Calculated properties

[optB88-vdW//r2SCAN+rVV10] clean (100)-oriented TiN surface, inhibitor layer of benzoic acid (bound by PhCOOH → C7H5O2* + ½ H2), 1.78 nm² surface unit cell (remark: r2SCAN+rVV10 missed its lab check on layers' densities and losses; its electronic state is in doubt): saturation density of molecules, until sites are exhausted or further molecules bind over 1.8 eV more weakly than the first = 5.6 molecules per nm²
[ωB97M-V//r2SCAN+rVV10] amorphous HfO2 with 6.7 OH per nm², reaction [C8H11O2Si]* + HfCp(NMe2)3 → NMe2* + [C8H11O2Si]Hf(C5H5)(NMe2)2* (HfCp(NMe2)3 = (cyclopentadienyl)tris(dimethylamido)hafnium) at a full inhibitor layer of trimethoxy(phenyl)silane (bound by SiPh(OMe)3 + H* → SiC8H11O2* + CH4O; 2.5 per nm²), 1.19 nm² cell (remark: not checked against measurements; from a constrained structure, not a true saddle; one patch of a glass that a learned potential made): ΔE‡ relative to the separated reactants = 2.86 eV, activation barrier from the adsorbed state = 3.77 eV
[r2SCAN+rVV10] methylated amorphous SiO2 (a model of SiOCH), with 2.8 Si-CH3 and 1.4 OH per nm², reaction O-H* + Si(OH)(OtBu)3 → O-Si(OH)(OtBu)2* + tBuOH (Si(OH)(OtBu)3 = tris(tert-butoxy)(hydroxy)silane) at a full inhibitor layer of (dimethylamino)trimethylsilane (bound by SiMe3(NMe2) + H* → SiC3H9* + C2H7N; 0.7 per nm²), 1.45 nm² cell (remark: not checked against measurements; one patch of a glass that a learned potential made; the slab may have a lower form): ΔE‡ relative to the separated reactants = 1.11 eV, activation barrier from the adsorbed state = 2.05 eV, change in transition-state energy due to the inhibitor (inhibited − uninhibited, most favorable site on each) = 1.02 eV, reaction energy to the adsorbed products, relative to the separated reactants = -0.31 eV, reaction energy to the fully separated products, referenced to the separated reactants = 0.04 eV